Computed values

Formula & Symmetry & System & Functional & γ_surf [J m⁻²] \\
\hline
Zr₂BTe & P6₃/mmc, #194 & (112̄0) face, 7.2 Å thin film & GGA-PBEsol & 1.90 \\